Compound & Space group & System & Method & Remark & Energy measured from that of the P-3m1 ordering with an unlike-pair fraction of 25% [meV per atom] \\
\hline
hafnium zirconium nitride HfZr3N4 & P-3m1, #164 & P-3m1-type order, 12% pairs of dissimilar atoms & DFT (LDA) & doubtful: it includes the strain energy of another functional's geometry & 0.361 \\